{"formula": "Ge₂PBr", "case": "free-standing 2D crystal", "xc": "DFT-PBEsol", "unit-cell edge length a [Å]": 3.731, "length of lattice vector b [Å]": 4.416, "average nearest-neighbor distance [Å]": 2.480, "geometric thickness (center to center of the outermost atoms) [Å]": 8.461, "smallest first-neighbour distance of bromine [Å]": 2.659, "maximum distance from Br to its first-shell neighbors [Å]": 2.659}
{"formula": "Ge3Si3N8", "sg": "Pm", "case": "+1.5% biaxial strain in the (100) plane", "xc": "DFT-PBE", "unit-cell edge length a [Å]": 7.826, "length of lattice vector b [Å]": 3.060, "cell length c [Å]": 8.016, "ρ [g/cm^3]": 4.154, "average nearest-neighbor distance [Å]": 1.781, "smallest first-neighbour distance of germanium [Å]": 1.834}
{"formula": "MgGePAs", "sg": "R3m", "xc": "DFT-PBEsol", "unit-cell edge length a [Å]": 4.015, "cell length c [Å]": 20.32, "ρ [g/cm^3]": 3.562, "average nearest-neighbor distance [Å]": 2.420}
{"formula": "TiPt3S6Se2", "sg": "P3m1", "xc": "PBE+D3(BJ)", "unit-cell edge length a [Å]": 3.580, "cell length c [Å]": 20.00, "ρ [g/cm^3]": 7.357, "average nearest-neighbor distance [Å]": 2.428, "smallest first-neighbour distance of selenium [Å]": 2.473, "maximum distance from Se to its first-shell neighbors [Å]": 2.479}
{"formula": "magnesium sulphide", "sg": "P6₃mc", "case": "external pressure of 6 GPa", "xc": "DFT-PBEsol", "unit-cell edge length a [Å]": 3.891, "cell length c [Å]": 25.24, "ρ [g/cm^3]": 2.263, "average nearest-neighbor distance [Å]": 2.376, "smallest first-neighbour distance of magnesium [Å]": 2.373, "maximum distance from Mg to its first-shell neighbors [Å]": 2.381, "measured": "MgS (cubic, Fm-3m) at ambient pressure: density = 2.68 g/cm³ (theoretical density)"}
{"formula": "NdNiAl₃", "sg": "Pm-3m", "xc": "DFT-PBE", "unit-cell edge length a [Å]": 6.486}
{"formula": "Pr₃Ni₄Pb₄", "sg": "Immm", "xc": "DFT-PBE", "unit-cell edge length a [Å]": 4.642, "length of lattice vector b [Å]": 7.163, "cell length c [Å]": 14.91}
{"formula": "WMoTa2S8", "sg": "P3m1", "case": "at 1 GPa", "xc": "PBE+D3(BJ)", "unit-cell edge length a [Å]": 3.217, "cell length c [Å]": 23.76, "ρ [g/cm^3]": 7.003, "average nearest-neighbor distance [Å]": 2.430, "smallest first-neighbour distance of tantalum [Å]": 2.444, "maximum distance from Ta to its first-shell neighbors [Å]": 2.449}